Computed values

hybrid DFT (HSE06) gives trigonal CHfNTa(11-20) surface in P3m1 (d_slab = 9.3 Å) a theoretical VBM–CBM gap of 0.00 eV.

WC predicts that tetragonal HfTe4(110) surface in P4/mcc (d_slab = 18.4 Å) has a theoretical VBM–CBM gap of 0.00 eV.

BLYP gives trigonal MnNiSe2(10-10) surface in P-3m1 (d_slab = 6.3 Å) (remark: doubtful) a theoretical VBM–CBM gap of 0.00 eV.

HISS gives triclinic BaCrF8Sr2 in P-1 a theoretical VBM–CBM gap of 5.78 eV.

DFT (r2SCAN) gives rhombohedral Ag3GeMg4(11-20) surface in R-3m (d_slab = 9.3 Å) a theoretical VBM–CBM gap of 0.00 eV.

TM gives the (010) surface of WAlO4 in P21/c (6.8 Å film) a theoretical VBM–CBM gap of 0.00 eV.

DFT (PBEsol) gives trigonal Cu4GaPt(11-20) surface in P-3m1 (d_slab = 8.3 Å) a theoretical VBM–CBM gap of 0.00 eV.

hybrid DFT (HSE06) gives a (10-10)-oriented slab of GeIn2La3 (thickness t ≈ 9 Å (ordered-cell indices), Ga substitution at the outermost In sites) a theoretical VBM–CBM gap of 0.00 eV.

HSE12 predicts that Y7Pt2Se2 in Imm2 has a theoretical VBM–CBM gap of 0.00 eV.

HISS gives orthorhombic CdHg2Se5Zn2(010) surface in Imm2 (d_slab = 8.3 Å) a theoretical VBM–CBM gap of 1.97 eV.

DFT (PBEsol) gives tetragonal Al4Ge2RhY2 in I4/mmm a theoretical VBM–CBM gap of 0.00 eV.

hybrid DFT (HSE06) predicts that HfZr3Pd4Ge4 in Cm has a theoretical VBM–CBM gap of 0.00 eV.

hybrid DFT (HSE06) gives a (010)-oriented slab of Ir5Mn (thickness of about 11 Å, with substitution of the outermost Ir by Pt) a theoretical VBM–CBM gap of 0.00 eV.

hybrid DFT (HSE06) gives cubic AuInScZn(110) surface in F-43m (d_slab = 9.4 Å) a theoretical VBM–CBM gap of 0.00 eV.

DFT (r2SCAN) gives tetragonal Co2Fe3(101) surface in P4/mmm (d_slab = 11.0 Å) a theoretical VBM–CBM gap of 0.00 eV.

hybrid DFT (HSE06) predicts that tetragonal LaZr8(001) surface in I4/mmm (d_slab = 9.0 Å) has a theoretical VBM–CBM gap of 0.00 eV.

DFT (PBEsol) predicts that tetragonal Al2GaInP4 in I-42m has a theoretical VBM–CBM gap of 1.53 eV.

hybrid DFT (HSE06) predicts that a (100) film of ScAu8Ag2 (about 14 Å thick (on the ordered crystal's own axes), with Cu for the outermost Ag) has a theoretical VBM–CBM gap of 0.00 eV.

HSE12s gives CuCd2GaTe4 in I-42m a theoretical VBM–CBM gap of 1.44 eV.

TASK predicts that cubic AlPtTa in F-43m has a theoretical VBM–CBM gap of 1.05 eV.

PBEsol+DMFT predicts that orthorhombic SiTiW in Pnma has a theoretical VBM–CBM gap of 0.00 eV.

PBEsol+DMFT gives monoclinic CoMn2S4 in C2/m (remark: not the ground state) a theoretical VBM–CBM gap of 0.00 eV.

BLYP predicts that tetragonal GeMg4Rh5(110) surface in P4/mmm (d_slab = 8.6 Å) has a theoretical VBM–CBM gap of 0.00 eV.

TASK predicts that monoclinic BrTe2ThTl(100) surface in P21/m (d_slab = 9.1 Å) has a theoretical VBM–CBM gap of 2.53 eV.